GGA-PBE gives Fe2NiPtN (#123) a density of 11.10 g/cm³, an energy above competing phases of 24 meV/atom, a cohesive energy of 5.22 eV/atom and a states at Fermi level of 0.79 per eV per atom.

r2SCAN+rVV10 predicts that potassium hexabromostannate (#58) has a calculated band gap of 2.24 eV.

GGA-PBEsol gives Cs2Hf4O9 (#12) (compare: mixture) a volume in PBEsol of 14.94 Å³ per atom and a formation energy in PBEsol of -3.106 eV per atom.

r²SCAN predicts that NaLuCr2O8 (#82) has a magnetic moment of 0.00 μB per atom.